First-principles data

At the DFT-r2SCAN level, orthorhombic Sr4MnN4 in Pnma, orthorhombic shows a Mn–N nearest-neighbor distance of 1.67 Å and a Sr–N nearest-neighbor distance of 2.42 Å. According to r²SCAN+rVV10, monoclinic CoVTe2 in P21/c, monoclinic has a closest Co–Co contact distance of 2.36 Å, a Co–Te nearest-neighbor distance of 2.52 Å and a Co–V nearest-neighbor distance of 2.65 Å.